Computed values

## Ba2ScMoO6 in I4/mmm
r²SCAN+U results
shear modulus μ: 89.5 GPa
E: 226 GPa
Poisson's ratio ν: 0.26
density: 6.17 g/cm3
K: 158 GPa
elastic anisotropy (universal index): 0.11

## CaMgZn in Pnma, #62
r²SCAN results
shear modulus μ: 19.0 GPa
E: 48.8 GPa
Poisson's ratio ν: 0.29
density: 2.93 g/cm3
K: 38.1 GPa
elastic anisotropy (universal index): 1.9